Computed values

[r²SCAN+rVV10] BeTe [P4/nmm]: exfoliation energy = 15.5 meV/Å², exfoliation energy per unit area without the van der Waals term = 2.8 meV/Å²
[r²SCAN+D4] TiNb₂Te₆ [C2/m, #12]: exfoliation energy = 18.5 meV/Å², exfoliation energy per unit area without the van der Waals term = 6.04 meV/Å²
[r²SCAN+rVV10] PtCr₂O₈ [P3̄, #147]: exfoliation energy = 18.9 meV/Å², exfoliation energy per unit area without the van der Waals term = 5.9 meV/Å²
[r²SCAN+rVV10] BiI3-type VBr₃: exfoliation energy = 13.3 meV/Å², exfoliation energy per unit area without the van der Waals term = 2.28 meV/Å²
[vdW-DF3-opt2] YTe₃ [Cmcm, #63]: exfoliation energy = 24.25 meV/Å²
[r²SCAN+rVV10] NpSe3 [P21/m]: exfoliation energy = 18.6 meV/Å²
[r²SCAN+D4] rhombohedral As₂Te₃: exfoliation energy = 18.4 meV/Å²
[r²SCAN+U+rVV10] rhombohedral Bi2Te3 [R-3m]: exfoliation energy = 19.1 meV/Å²
[r²SCAN+rVV10] 1T'-TaTe₂ [C2/m, #12]: exfoliation energy = 26.6 meV/Å², exfoliation energy per unit area without the van der Waals term = 8.82 meV/Å²
[r²SCAN+D4] Ta₂MoTe₆ [C2/m, #12]: exfoliation energy = 18.75 meV/Å²
[vdW-DF3-opt2] Ta₃Te₂ [I4/mmm, #139]: exfoliation energy = 29.62 meV/Å²
[r²SCAN+U+rVV10] arupite (Ni₃(PO₄)₂·8H₂O): exfoliation energy = 54.5 meV/Å²